Calculated properties

formula  system  functional  remark  result
polar o-ZrO₂ with 3.12% of the cations replaced by Ca and 1.56% of the O sites left vacant as compensation  (001) film at -2% biaxial strain, one quasi-random Zr31CaO63 cell, uniform polarization reversal with oxygen crossing the cation planes, through Pbcm  r²SCAN  not checked against measurements  ferroelectric switching energy barrier 128.9 meV per formula unit; energy of the switched state relative to the initial state, with the dopant sites unchanged -0.1 meV per formula unit; spontaneous polarisation along c, taken as half the switched charge 64.6 μC/cm²
dicobalt hexacarbonyl tert-butylacetylene adsorbed on bare bixbyite In2O3(111)  coverage 0.56 per nm², intact  rev-vdW-DF2//r²SCAN+rVV10  not checked against measurements; at best metastable, as a reacted form is lower in r2SCAN+rVV10; a bond of the surface opens  E_slab+ads − E_slab − E_ads,free -1.07 eV